Simulation summary

PBEsol ΔSCF on r2SCAN+rVV10 geometries run on bare Ir(111) slab, surface Ir atom (bonded to 9 Ir, and to N of the adsorbate; 0.2 Å above the adsorbate-free surface's top heavy atom) beside reacted N2O (split into N2 (on Ir) and O (on Ir)), at a coverage of 0.98/nm² (remark: other products may be lower) finished: E_B(Ir 4f7/2) (E_F = 0, calibrated to one experimental line) = 60.88 eV, Ir 4f7/2 CLS relative to the substrate component = 0.07 eV